Calculated properties

crystal	functional	work of separation [J/m²]	shortest distance across [Å]
monoclinic Pd5B2(100) covered by C40 TaGe2(10-11)	r²SCAN+rVV10	3.13	2.37